{"formula": "cubic BN (boron nitride)", "sg": "F-43m", "case": "(111) intrinsic stacking fault, 2% biaxial compressive strain in the plane", "xc": "PBEsol on r2SCAN geometries", "electron potential energy discontinuity at the fault, positive if higher on the cation-face side [eV]": 0.053}
{"formula": "amorphous 3:2:1 indium-gallium-zinc oxide", "case": "O atom (bonded to 2 In, 1 Ga and 1 Zn; to 1 In, 1 Ga and 1 Zn without the defect; 3.91 Å from the defect) at an O vacancy holding one H (charge +1; as H on metal; the missing O was bonded to 2 In and 2 Ga; nearest metals In at 2.0 Å, Ga at 2.3 Å, In at 2.3 Å, Ga at 2.4 Å and In at 2.9 Å)", "xc": "LAK on r2SCAN geometries", "remark": "such values missed their lab check; a learned potential made the glass", "¹⁷O quadrupolar coupling constant C_Q [MHz]": 2.58}
{"formula": "GaP (gallium phosphide)", "case": "S_P", "xc": "HSE06", "remark": "a less sure level; this method missed its lab check", "(+1/0) CTL above the VBM [eV]": 2.18, "(+1/0) CTL below the CBM [eV]": 0.08, "experimental value": "GaP (F-43m): defect level below the conduction band = 104.2 meV (for S, donor); GaP (zincblende, F-43m): defect level below the conduction band = 104.1 meV, or 0.1041 eV (for S, donor, on P site)"}
{"formula": "MoHCp(CO)3 adsorbed on Mo(110)", "xc": "RPBE//rev-vdW-DF2", "remark": "the same calculation in rev-vdW-DF2 missed its lab check; some starts fell apart, so it may be short-lived", "binding energy to the surface (negative if bound) [eV]": -2.89, "E_form using solid Mo and CH4, H2O and H2 gases as references [eV]": 9.29}